First-principles data

Formula  Symmetry  Method  Formation energy [eV per atom]  measured
TaB2  R-3m  r2SCAN  -0.70  TaB2 (P6/mmm): formation enthalpy = -50 kcal/mol (298 K)